Calculated properties

HSE06 on r2SCAN geometries gives an H atom (of a hydroxyl; nearest O at 1.001 and 1.63 Å; its O has Ga at 1.84 Å (which has 4 O), Zn at 2.00 Å (5 O)) at interstitial H (charge -1; as a hydroxyl; nearest metals Ga at 2.2 Å, In at 2.5 Å, Zn at 2.6 Å, Ga at 2.7 Å and Ga at 2.8 Å) in a-InGaZnO4 obtained at a quenching rate of 3 K ps⁻¹ (remark: such values missed their lab check, which had only other elements; a learned potential made the glass; it may ionize in a larger cell; metals trap two of the electrons, and in HSE06 such forms are almost never as stable as charge +1; includes a lasting rearrangement of the glass) a C_Q (e²qQ/h) of ²H of 0.186 MHz and a ηQ of 0.15.